Calculated properties

Within hybrid DFT (HSE06), the (11-20) surface plane of Ni₂PtSi₄ (space group R-3m) (9.2 Å film) is found to have a work function φ of 5.0 eV.
The (110) surface plane of AuRuTa (space group I4mm) (4.7 Å film) was studied in HSEsol (remark: doubtful), where its work function φ equals 4.9 eV.
Within WC, neutral arsenic on the selenium site in a sheet of Te₂As₂Se (60-atom cell) is found to have a work function φ of 4.8 eV.
The (11-20) surface plane of tungsten dinitride (WN₂) (space group P6₄22) (9.7 Å film) was studied in DFT-PBEsol, where its work function φ equals 5.3 eV.
Within DFT (r2SCAN), a (0001) film of Ga₂Ag₃ (about 11 Å thick) is found to have a work function φ of 4.0 eV.
Within hybrid DFT (HSE06), the (10-10) surface plane of AlCu₂Hf (space group P6₃/mmc) (10.8 Å film) is found to have a work function φ of 3.7 eV.
The (10-10) surface plane of NiPtFe₂ (space group R-3m) (4.5 Å film) was studied in hybrid DFT (HSE06), where its work function φ equals 4.6 eV.
Within DFT (LDA), the (100) surface plane of InAu₈ (space group C2/m) (4.3 Å film) (remark: doubtful) is found to have a work function φ of 5.1 eV.
Within BEEF-vdW, the (11-20) surface plane of NiCo₃Ir (space group R3m) (5.1 Å film) is found to have a work function φ of 4.9 eV.
The (100) surface plane of AuNb₂ (space group P4/nmm) (6.7 Å film) was studied in hybrid DFT (HSE06), where its work function φ equals 3.7 eV.
Within hybrid DFT (HSE06), the (111) surface plane of Rh₆Fe₂B (space group Fm-3m) (8.9 Å film) (remark: doubtful) is found to have a work function φ of 4.6 eV.
The (110) surface plane of Ni₅Sc₄Ca (space group P4/mmm) (9.0 Å film) was studied in DFT (r2SCAN), where its work function φ equals 3.3 eV.
The (100) surface of Ta4WC5 (space group C2/m) (4.5 Å film) was studied in hybrid DFT (HSE06), where its work function φ equals 4.3 eV.
Within DFT-PBEsol, the (10-10) surface plane of NbTaN (space group P-3m1) (10.7 Å film) is found to have a work function φ of 3.8 eV.
Within mBEEF, the (001) surface of Mg8In3 (space group C2/m) (11.1 Å film) is found to have a work function φ of 3.5 eV.
Within r2SCAN+SOC, the (110) surface of MgAgSn (space group F-43m) (13.7 Å film) is found to have a work function φ of 4.3 eV.
Within HSE03, the (11-20) surface plane of SnTi₂N (space group P6₃/mmc) (6.3 Å film) is found to have a work function φ of 3.9 eV.
The (001) surface of Au2Cu13 (space group P-1) (11.0 Å film) was studied in DFT-PBEsol, where its work function φ equals 4.6 eV.
The (100) surface plane of AlWO₄ (space group Cmmm) (9.5 Å film) was studied in DFT-PBEsol, where its work function φ equals 7.1 eV.
Within vdW-DF3-opt2, the (010) surface plane of SnPdZr (space group Pnma) (6.8 Å film) is found to have a work function φ of 4.6 eV.
The (100) surface plane of Ni₆RhW (space group I4/mmm) (5.5 Å film) was studied in DFT-PBEsol, where its work function φ equals 5.0 eV.
Within MS-PBEl, the (10-11) surface plane of Co₃Rh₂ (space group R-3m) (8.9 Å film) is found to have a work function φ of 4.4 eV.
Within hybrid DFT (HSE06), the (010) surface plane of Sc₄AsTe₄ (space group C2/m) (8.0 Å film) is found to have a work function φ of 3.9 eV.
Within DFT-PBEsol, the (100) surface of Ti2Te3 (space group C2/m) (12.0 Å film) is found to have a work function φ of 4.5 eV.
Within HSEsol, the (11-20) surface of SrIrNiZn (space group R3m) (4.2 Å film) is found to have a work function φ of 3.9 eV.
A (10-10) film of AlGa₂Pd₂ (about 11 Å thick (on the ordered crystal's own axes), with Tl for the outermost Ga) was studied in DFT (r2SCAN), where its work function φ equals 4.1 eV.
Within DFT-PBEsol, a (100) film of cobalt digermanide (CoGe₂) (about 7 Å thick, with Pt for the outermost Co) is found to have a work function φ of 4.8 eV.
The (100) surface plane of Al₃Sc₂Ge₂ (space group C2/m) (9.6 Å film) was studied in HISS, where its work function φ equals 4.0 eV.
The (0001) surface plane of Pd₃Np (space group P6₃/mmc) (21.3 Å film) was studied in DFT-PBEsol, where its work function φ equals 3.9 eV.
The (010) surface plane of MoW₂Ta₃ (space group Cmmm) (20.3 Å film) was studied in hybrid DFT (HSE06), where its work function φ equals 4.9 eV.
The (110) surface plane of InNiY₂ (space group P4/mmm) (7.2 Å film) was studied in hybrid DFT (HSE06), where its work function φ equals 3.4 eV.
The (101) surface of Ir2AuSi2 (space group I4/mmm) (6.9 Å film) was studied in DFT-PBEsol, where its work function φ equals 4.6 eV.